Simulation summary

We ran r2SCAN+D3(BJ) on PHF<sub>2</sub> (P2<sub>1</sub>2<sub>1</sub>2<sub>1</sub>, #19) (-0.75% biaxial strain in the (001) plane) (remark: doubtful) and found that its electron effective mass m* is 0.75 m₀.
When Al<sub>4</sub>P<sub>3</sub>As (Cm, #8) is calculated with r2SCAN+D3(BJ) (remark: doubtful), the electron effective mass m* is 0.32 m₀.
When Mg<sub>4</sub>SnSiO<sub>8</sub> (F-43m, #216) is calculated with SCAN, the electron effective mass m* is 0.36 m₀.
When a nanosheet of MgSnS<sub>2</sub> (+2% uniaxial strain along a shortest lattice vector) is calculated with r²SCAN (remark: doubtful), the electron effective mass m* is 0.48 m₀.
When PbSeO<sub>4</sub> (lead selenate) (C2/c, #15) is calculated with PBE (remark: doubtful), the electron effective mass m* is 1.13 m₀.
When Ge<sub>3</sub>Si<sub>3</sub>N<sub>8</sub> (C2, #5) is calculated with PBEsol, the electron effective mass m* is 0.37 m₀.
When HfSn<sub>3</sub>O<sub>8</sub> (P2/m, #10) (+1.2% biaxial strain in the (001) plane) is calculated with PBE, the electron effective mass m* is 0.21 m₀.
When AlBi2FeO6 (R3, No. 146) (cell parameters taken from ScBi2FeO6) is calculated with PBEsol (remark: doubtful), the electron effective mass m* is 5.96 m₀.
We ran r²SCAN on SnGe<sub>3</sub>O<sub>8</sub> (P2, #3) (+1% uniaxial strain along [001]) and found that its electron effective mass m* is 0.22 m₀.
We ran LAK on MgS (magnesium sulfide) (P6<sub>3</sub>mc, #186) and found that its electron effective mass m* is 0.29 m₀.
When NaLiS<sub>2</sub> (P6<sub>3</sub>/mmc, #194) is calculated with PBEsol, the electron effective mass m* is 0.82 m₀.
We ran PBEsol on GaAl<sub>2</sub>P<sub>2</sub>Sb (Imm2, #44) and found that its electron effective mass m* is 0.16 m₀.